When MoCl5 adsorbed on a full inhibitor layer of 1,2,4-triazole (bound by triazole → C2H3N3*; 2.7 per nm²), less one molecule per cell, on pristine W(110) (slab cell with a surface area of 1.48 nm²) is calculated with r²SCAN+rVV10, the shortest distance from the molecule's Mo to the surface's W is 2.65 Å, the shortest distance from the molecule's Cl to the surface's W is 2.44 Å, the height of the precursor's Mo above the undisturbed layer's top heavy atom is 0.0 Å and the net Bader charge of the adsorbed molecule is -1.73 e.